| compound | space group | theory | density of states within about 0.2 eV of the Fermi level [states/eV per atom] |
|---|---|---|---|
| monoclinic Au3In2Bi | C2/m | GGA-PBEsol | 0.377 |